Simulation summary

Au₃Zr (space group Pmmn, orthorhombic), (001) top surface, current along [100], single crystal, fully diffuse surfaces, setting with a < b | r²SCAN + a Boltzmann size-effect model (remark: not checked against measurements; its bulk resistivity comes from a calculation that missed its lab check) | square-wire resistivity at 295 K (5 nm wide) 71.8 μΩ cm | square-wire resistivity at 295 K (10 nm wide) 50.8 μΩ cm | square-wire resistivity at 295 K (20 nm wide) 40.8 μΩ cm